Computed values

crystal; symmetry; system; theory; theoretical gap between filled and empty levels [eV]
monoclinic Bi3SbTe6; Cm, monoclinic; neutral Sb on the Bi site (site 3 of 3), cell size N_atoms = 30; PBEsol+D3(BJ); 0.141
trigonal Ga3SbAs2; P3m1, trigonal; -; HSE06; 0.118
triclinic Cd4Hg2S3Se3; P1, triclinic; -; PBEsol; 0.151
orthorhombic ordered Ge0.875Si0.125; Pmm2, orthorhombic; neutral Ge vacancy (site 4 of 5), 32-atom supercell under +3% (100) biaxial strain ({110} of the parent cubic lattice); SCAN; 0.000